Relaxed structures from a DFT study of B on C's site at the Si core of the Lomer edge dislocation in SiC (F-43m)

They can include metastable forms and reference structures, such as a clean host or a free molecule. Learned potentials proposed many of the starting structures, and made any amorphous part.

The defect in the dipole's cell (BC279Si280, charge -1), relaxed in r2SCAN:
560
Lattice="15.3561 -15.482 -1.5404 15.3562 15.482 1.5401 0 0 12.3218" pbc="T T T"
Si 15.315 -13.822 -0.002
C 13.915 -12.654 0
C 16.968 -12.726 0.001
Si 15.749 -9.398 0
Si 18.827 -9.444 0
Si 12.739 -9.321 0
Si 9.73 -9.208 0
C 20.433 -8.352 0
C 14.278 -8.266 0
C 17.313 -8.302 0
C 8.188 -8.196 0
C 11.272 -8.21 0
Si 6.649 -5.159 0
Si 9.727 -5.163 0
Si 12.735 -5.073 0
Si 15.73 -4.988 0
Si 18.82 -4.948 0
Si 21.966 -4.879 0
Si 25.123 -4.879 0
C 8.191 -4.182 0
C 5.176 -4.063 0
C 11.2 -4.062 0
C 14.164 -3.906 0
C 17.214 -3.859 0
C 20.339 -3.789 0
C 26.748 -3.79 0
C 23.544 -3.691 0
Si 7.043 -1.059 0
Si 9.332 -1.059 0
Si 4.168 -0.685 0
Si 12.184 -0.674 0
Si 1.12 -0.579 0
Si 15.244 -0.581 0
Si 18.352 -0.515 0
Si 28.731 -0.514 0
Si 21.549 -0.364 0
Si 25.538 -0.364 0
C 15.068 -14.908 1.54
Si 14.076 -11.566 1.54
Si 17.125 -11.633 1.539
C 15.664 -10.49 1.541
C 18.755 -10.549 1.547
C 12.678 -10.376 1.54
Si 8.188 -7.182 1.54
Si 11.274 -7.188 1.54
Si 14.288 -7.197 1.54
Si 17.324 -7.192 1.54
Si 20.435 -7.204 1.54
Si 23.545 -7.207 1.54
C 6.641 -6.178 1.541
C 9.737 -6.18 1.541
C 12.779 -6.12 1.541
C 15.787 -6.081 1.54
C 18.867 -6.073 1.54
C 21.989 -6.033 1.54
Si 8.189 -3.182 1.546
Si 5.246 -3.017 1.543
Si 11.126 -3.02 1.543
Si 14.037 -2.82 1.54
Si 17.093 -2.757 1.54
Si 20.255 -2.666 1.54
Si 26.833 -2.666 1.54
Si 23.545 -2.536 1.54
C 9.61 -2.059 1.548
C 12.445 -1.758 1.54
C 15.463 -1.67 1.54
C 18.557 -1.611 1.54
C 28.526 -1.613 1.54
C 21.77 -1.479 1.54
C 25.316 -1.48 1.54
Si 10.126 1.443 1.54
Si 3.053 1.592 1.533
Si 13.322 1.599 1.54
Si 16.415 1.662 1.54
Si 19.437 1.758 1.54
Si 27.65 1.757 1.54
Si 22.254 2.085 1.54
Si 24.833 2.085 1.54
C 11.597 2.655 1.54
C 14.762 2.756 1.54
C 17.814 2.828 1.54
C 20.7 3.047 1.54
C 26.386 3.047 1.54
C 23.544 3.321 1.54
Si 6.625 5.941 1.54
Si 9.758 5.949 1.541
Si 12.904 6.04 1.54
Si 15.984 6.084 1.54
Si 18.994 6.163 1.54
Si 22.003 6.275 1.54
C 8.19 7.114 1.54
C 11.303 7.134 1.541
C 14.418 7.177 1.54
C 17.454 7.216 1.54
C 20.461 7.273 1.54
Si 18.995 10.411 1.54
Si 12.913 10.535 1.54
Si 16 10.493 1.54
C 14.515 11.621 1.54
C 17.562 11.571 1.54
C 6.776 -2.075 1.555
C 3.91 -1.778 1.55
Si 6.244 1.45 1.565
C 8.228 2.434 1.556
C 4.769 2.68 1.561
Si 15.317 -13.822 3.08
C 13.917 -12.654 3.08
C 16.97 -12.726 3.08
Si 15.749 -9.397 3.081
Si 18.825 -9.438 3.082
Si 12.739 -9.321 3.081
Si 9.73 -9.208 3.08
C 14.277 -8.265 3.081
C 17.311 -8.299 3.082
C 20.432 -8.349 3.081
C 8.189 -8.197 3.08
C 11.273 -8.21 3.081
Si 6.65 -5.163 3.082
Si 9.729 -5.167 3.084
Si 12.736 -5.074 3.082
Si 15.73 -4.987 3.08
Si 18.82 -4.947 3.08
Si 21.966 -4.878 3.08
Si 25.123 -4.878 3.08
C 8.193 -4.189 3.087
C 5.176 -4.066 3.084
C 11.2 -4.064 3.083
C 14.164 -3.906 3.08
C 17.214 -3.859 3.08
C 20.339 -3.789 3.08
C 26.749 -3.79 3.081
C 23.544 -3.691 3.08
Si 7.029 -1.04 3.076
Si 9.331 -1.04 3.078
Si 4.181 -0.681 3.076
Si 12.19 -0.675 3.079
Si 1.13 -0.584 3.078
Si 15.245 -0.582 3.08
Si 18.352 -0.515 3.08
Si 28.736 -0.516 3.08
Si 21.549 -0.364 3.08
Si 25.539 -0.364 3.08
C 5.895 0.378 3.112
C 10.475 0.378 3.08
C 2.8 0.512 3.08
C 13.574 0.515 3.08
C 16.662 0.576 3.08
C 19.76 0.672 3.08
C 27.327 0.672 3.08
C 22.725 1.068 3.08
C 24.363 1.067 3.08
Si 8.202 3.585 3.083
Si 4.901 3.769 3.084
Si 11.468 3.763 3.08
Si 14.607 3.85 3.08
Si 17.657 3.917 3.08
Si 20.609 4.1 3.08
Si 26.48 4.099 3.08
Si 23.544 4.287 3.08
C 6.6 4.788 3.083
C 9.788 4.796 3.086
C 12.973 4.922 3.081
C 16.067 4.991 3.08
C 19.054 5.106 3.08
C 22.014 5.268 3.08
C 25.075 5.268 3.08
Si 11.299 8.281 3.081
Si 14.407 8.289 3.081
Si 17.444 8.286 3.081
Si 20.459 8.296 3.081
C 9.744 9.449 3.081
C 12.865 9.409 3.081
C 15.942 9.397 3.081
C 18.952 9.361 3.081
Si 14.637 12.724 3.08
Si 17.688 12.656 3.085
C 16.261 13.808 3.08
C 15.068 -14.907 4.621
Si 14.077 -11.566 4.621
Si 17.126 -11.633 4.621
C 18.759 -10.556 4.621
C 15.666 -10.49 4.621
C 12.679 -10.377 4.62
Si 8.188 -7.185 4.621
Si 11.275 -7.19 4.622
Si 14.288 -7.197 4.621
Si 17.323 -7.189 4.621
Si 20.435 -7.202 4.621
Si 23.545 -7.206 4.621
C 6.641 -6.181 4.622
C 9.738 -6.183 4.623
C 12.78 -6.121 4.622
C 15.786 -6.079 4.621
C 18.867 -6.072 4.621
C 21.989 -6.032 4.621
Si 8.187 -3.177 4.621
Si 5.251 -3.019 4.62
Si 11.122 -3.017 4.621
Si 14.037 -2.82 4.62
Si 17.093 -2.757 4.621
Si 20.255 -2.666 4.621
Si 26.835 -2.665 4.621
Si 23.545 -2.536 4.621
C 6.772 -2.053 4.622
C 9.602 -2.049 4.621
C 3.928 -1.763 4.622
C 12.443 -1.758 4.62
C 15.462 -1.67 4.621
C 18.557 -1.611 4.621
C 28.53 -1.612 4.621
C 21.77 -1.479 4.621
C 25.318 -1.48 4.621
Si 6.226 1.429 4.627
Si 10.135 1.437 4.62
Si 3.051 1.596 4.619
Si 13.323 1.598 4.62
Si 16.415 1.662 4.621
Si 19.438 1.758 4.621
Si 27.651 1.757 4.62
Si 22.255 2.085 4.621
Si 24.833 2.085 4.621
C 8.198 2.415 4.623
C 4.778 2.66 4.624
C 11.595 2.656 4.621
C 14.762 2.756 4.621
C 17.814 2.828 4.621
C 20.701 3.047 4.621
C 26.387 3.046 4.62
C 23.544 3.321 4.621
Si 6.624 5.946 4.621
Si 9.758 5.951 4.622
Si 12.904 6.04 4.621
Si 15.983 6.084 4.621
Si 18.994 6.162 4.621
Si 22.003 6.275 4.621
C 8.19 7.115 4.622
C 11.303 7.135 4.622
C 14.418 7.177 4.621
C 17.454 7.215 4.621
C 20.461 7.273 4.621
Si 18.995 10.408 4.622
Si 12.913 10.535 4.621
Si 15.999 10.491 4.623
C 14.516 11.621 4.621
C 17.561 11.568 4.624
Si 15.317 -13.822 6.162
C 13.918 -12.654 6.161
C 16.97 -12.726 6.161
Si 15.749 -9.398 6.161
Si 18.825 -9.438 6.159
Si 12.74 -9.322 6.161
Si 9.731 -9.209 6.161
C 14.278 -8.266 6.161
C 17.312 -8.299 6.159
C 20.432 -8.349 6.16
C 8.189 -8.199 6.161
C 11.274 -8.212 6.161
Si 6.65 -5.163 6.161
Si 9.727 -5.164 6.161
Si 12.734 -5.072 6.161
Si 15.729 -4.987 6.161
Si 18.82 -4.947 6.161
Si 21.966 -4.878 6.161
Si 25.123 -4.878 6.161
C 8.189 -4.182 6.161
C 5.178 -4.063 6.161
C 11.197 -4.06 6.161
C 14.163 -3.905 6.161
C 17.214 -3.859 6.161
C 20.339 -3.789 6.161
C 26.75 -3.789 6.161
C 23.544 -3.691 6.161
Si 7.033 -1.042 6.161
Si 9.334 -1.04 6.161
Si 4.178 -0.681 6.161
Si 12.192 -0.676 6.161
Si 1.129 -0.584 6.161
Si 15.246 -0.582 6.161
Si 18.353 -0.515 6.161
Si 28.736 -0.515 6.161
Si 21.55 -0.364 6.161
Si 25.54 -0.364 6.161
C 5.894 0.376 6.161
C 10.476 0.377 6.161
C 2.799 0.514 6.161
C 13.574 0.515 6.161
C 16.663 0.576 6.161
C 19.76 0.673 6.161
C 27.328 0.672 6.161
C 22.725 1.068 6.161
C 24.363 1.068 6.161
Si 8.192 3.578 6.161
Si 4.907 3.762 6.161
Si 11.467 3.762 6.161
Si 14.607 3.849 6.161
Si 17.657 3.917 6.161
Si 20.609 4.099 6.161
Si 26.48 4.098 6.161
Si 23.545 4.287 6.161
C 6.598 4.786 6.161
C 9.783 4.79 6.161
C 12.972 4.922 6.161
C 16.066 4.991 6.161
C 19.054 5.106 6.161
C 22.014 5.268 6.161
C 25.075 5.267 6.161
Si 11.3 8.282 6.161
Si 14.407 8.289 6.162
Si 17.444 8.284 6.162
Si 20.459 8.294 6.162
C 9.744 9.45 6.161
C 12.866 9.41 6.161
C 15.942 9.396 6.162
C 18.952 9.359 6.162
Si 14.639 12.724 6.161
Si 17.692 12.658 6.161
C 16.268 13.81 6.161
C 15.068 -14.908 7.701
Si 14.076 -11.566 7.702
Si 17.126 -11.633 7.702
C 15.665 -10.49 7.701
C 18.755 -10.55 7.694
C 12.679 -10.377 7.701
Si 8.189 -7.185 7.701
Si 11.275 -7.19 7.7
Si 14.288 -7.197 7.701
Si 17.324 -7.192 7.701
Si 20.435 -7.204 7.702
Si 23.545 -7.207 7.701
C 6.641 -6.181 7.7
C 9.738 -6.183 7.699
C 12.78 -6.121 7.7
C 15.787 -6.081 7.701
C 18.867 -6.073 7.701
C 21.989 -6.033 7.701
Si 8.187 -3.177 7.701
Si 5.25 -3.019 7.702
Si 11.122 -3.017 7.701
Si 14.037 -2.82 7.702
Si 17.093 -2.757 7.701
Si 20.255 -2.666 7.701
Si 26.835 -2.666 7.701
Si 23.545 -2.536 7.701
C 6.772 -2.053 7.7
C 9.602 -2.049 7.701
C 3.928 -1.763 7.7
C 12.443 -1.758 7.701
C 15.462 -1.67 7.701
C 18.557 -1.611 7.701
C 28.53 -1.612 7.701
C 21.77 -1.479 7.701
C 25.318 -1.48 7.701
Si 6.226 1.429 7.695
Si 10.135 1.437 7.702
Si 3.051 1.596 7.704
Si 13.323 1.598 7.702
Si 16.415 1.662 7.701
Si 19.438 1.758 7.701
Si 27.651 1.757 7.701
Si 22.255 2.085 7.701
Si 24.833 2.085 7.701
C 8.198 2.415 7.699
C 4.778 2.66 7.698
C 11.595 2.656 7.701
C 14.762 2.756 7.701
C 17.814 2.828 7.701
C 20.701 3.047 7.701
C 26.387 3.046 7.701
C 23.544 3.321 7.701
Si 6.624 5.946 7.702
Si 9.758 5.951 7.7
Si 12.904 6.04 7.701
Si 15.983 6.083 7.701
Si 18.993 6.161 7.701
Si 22.003 6.274 7.701
C 8.19 7.115 7.7
C 11.303 7.135 7.7
C 14.417 7.176 7.701
C 17.454 7.214 7.701
C 20.461 7.271 7.701
Si 18.997 10.408 7.701
Si 12.914 10.535 7.701
Si 16.001 10.492 7.701
C 14.518 11.622 7.701
C 17.566 11.572 7.701
Si 15.316 -13.822 9.243
C 13.915 -12.654 9.241
C 16.968 -12.727 9.241
Si 15.749 -9.399 9.242
Si 18.828 -9.444 9.241
Si 12.739 -9.321 9.241
Si 9.73 -9.208 9.242
C 20.433 -8.352 9.241
C 14.278 -8.266 9.241
C 17.313 -8.302 9.241
C 8.189 -8.197 9.242
C 11.273 -8.21 9.241
Si 6.65 -5.163 9.24
Si 9.729 -5.167 9.239
Si 12.736 -5.074 9.24
Si 15.73 -4.988 9.242
Si 18.82 -4.948 9.242
Si 21.966 -4.879 9.242
Si 25.123 -4.879 9.241
C 8.194 -4.189 9.235
C 5.176 -4.066 9.238
C 11.2 -4.064 9.239
C 14.164 -3.906 9.241
C 17.214 -3.859 9.241
C 20.339 -3.789 9.241
C 26.749 -3.79 9.241
C 23.544 -3.691 9.241
Si 7.029 -1.04 9.246
Si 9.331 -1.04 9.244
Si 4.181 -0.681 9.246
Si 12.19 -0.675 9.243
Si 1.13 -0.584 9.244
Si 15.245 -0.582 9.242
Si 18.352 -0.515 9.242
Si 28.736 -0.516 9.242
Si 21.549 -0.364 9.241
Si 25.539 -0.364 9.242
C 5.895 0.378 9.21
C 10.475 0.378 9.242
C 2.8 0.513 9.242
C 13.574 0.515 9.242
C 16.662 0.576 9.242
C 19.76 0.673 9.242
C 27.327 0.672 9.241
C 22.725 1.068 9.241
C 24.363 1.068 9.241
Si 8.202 3.585 9.239
Si 4.901 3.769 9.238
Si 11.468 3.763 9.242
Si 14.607 3.849 9.242
Si 17.657 3.917 9.242
Si 20.609 4.099 9.242
Si 26.48 4.099 9.242
Si 23.544 4.287 9.242
C 6.6 4.788 9.239
C 9.788 4.796 9.236
C 12.973 4.922 9.241
C 16.067 4.991 9.242
C 19.054 5.106 9.242
C 22.014 5.268 9.242
C 25.075 5.267 9.242
Si 11.299 8.281 9.241
Si 14.407 8.288 9.241
Si 17.444 8.284 9.241
Si 20.459 8.294 9.241
C 9.744 9.449 9.241
C 12.866 9.409 9.241
C 15.942 9.396 9.24
C 18.952 9.359 9.24
Si 14.639 12.724 9.242
Si 17.692 12.658 9.242
C 16.268 13.81 9.242
C 15.052 -14.91 10.782
Si 14.076 -11.566 10.782
Si 17.126 -11.635 10.782
C 18.759 -10.558 10.782
C 15.665 -10.49 10.782
C 12.678 -10.376 10.782
Si 8.188 -7.182 10.782
Si 11.274 -7.188 10.782
Si 14.288 -7.197 10.782
Si 17.325 -7.193 10.782
Si 20.435 -7.205 10.782
Si 23.545 -7.208 10.782
C 6.641 -6.178 10.782
C 9.737 -6.18 10.781
C 12.78 -6.12 10.781
C 15.788 -6.081 10.782
C 18.867 -6.074 10.782
C 21.989 -6.034 10.782
Si 8.189 -3.182 10.776
Si 5.246 -3.017 10.779
Si 11.126 -3.02 10.779
Si 14.037 -2.82 10.782
Si 17.094 -2.757 10.782
Si 20.255 -2.666 10.782
Si 26.833 -2.666 10.781
Si 23.545 -2.536 10.782
C 6.776 -2.075 10.767
C 9.61 -2.059 10.774
C 3.91 -1.778 10.772
C 12.445 -1.758 10.782
C 15.463 -1.67 10.782
C 18.558 -1.611 10.782
C 28.526 -1.613 10.781
C 21.77 -1.479 10.782
C 25.316 -1.48 10.782
Si 6.244 1.45 10.757
Si 10.126 1.443 10.782
Si 3.053 1.592 10.789
Si 13.322 1.599 10.782
Si 16.415 1.662 10.782
Si 19.437 1.758 10.782
Si 27.65 1.757 10.782
Si 22.254 2.085 10.782
Si 24.833 2.085 10.782
C 8.227 2.434 10.766
C 4.769 2.68 10.762
C 11.597 2.655 10.782
C 14.762 2.756 10.782
C 17.814 2.828 10.782
C 20.7 3.047 10.782
C 26.386 3.047 10.782
C 23.544 3.321 10.782
Si 6.625 5.941 10.782
Si 9.758 5.949 10.781
Si 12.904 6.04 10.782
Si 15.984 6.084 10.782
Si 18.994 6.162 10.782
Si 22.003 6.275 10.782
C 8.19 7.114 10.782
C 11.303 7.134 10.781
C 14.418 7.177 10.782
C 17.454 7.215 10.782
C 20.461 7.273 10.782
Si 18.995 10.408 10.78
Si 12.913 10.535 10.782
Si 15.999 10.491 10.78
C 14.515 11.621 10.781
C 17.561 11.568 10.778
B 5.877 0.396 12.322
C 10.466 0.375 12.322
C 2.759 0.502 12.322
C 13.572 0.515 12.322
C 16.662 0.576 12.322
C 19.759 0.673 12.322
C 27.321 0.671 12.322
C 22.724 1.068 12.322
C 24.361 1.067 12.322
Si 8.202 3.574 12.322
Si 4.908 3.752 12.322
Si 11.469 3.762 12.322
Si 14.607 3.85 12.322
Si 17.657 3.917 12.322
Si 20.609 4.1 12.322
Si 26.48 4.099 12.322
Si 23.544 4.287 12.322
C 6.602 4.781 12.322
C 9.788 4.793 12.322
C 12.974 4.922 12.322
C 16.067 4.991 12.322
C 19.054 5.106 12.322
C 22.014 5.268 12.322
C 25.075 5.268 12.322
Si 11.299 8.28 12.322
Si 14.407 8.289 12.322
Si 17.444 8.286 12.322
Si 20.459 8.296 12.322
C 9.744 9.449 12.322
C 12.865 9.409 12.322
C 15.942 9.397 12.322
C 18.952 9.361 12.322
Si 14.637 12.724 12.322
Si 17.688 12.656 12.318
C 16.261 13.808 12.322
